Calculated properties

Calculations on the GaAl₂NP₂ (112̄0) surface in P3m1, No. 156 (thickness t = 5.5 Å) with PBE+D4 (remark: doubtful: it includes the strain energy of another functional's geometry) yield an E_surf of 1.0 J/m2.